* BSb, Al substituting for B in a sheet, 1 in 16: HSEsol (remark: doubtful: the step to a band edge, which was taken from another method's bands, may not hold here) electron affinity 3.95 eV
* hexagonal diamond Si(11-20) surface (No. 194), d_slab = 5.7 Å, hydrogen termination: LDA electron affinity 3.30 eV
* nadorite (PbSbO2Cl), (100) surface plane, thickness t = 11.4 Å: HSE06 electron affinity 4.02 eV
* α-cristobalite SiO2 (P41212), (001) surface, 7.0 Å film: r2SCAN electron affinity 4.36 eV; vs expt.: SiO2 (amorphous): electron affinity = 0.9 eV (300 K, approximate)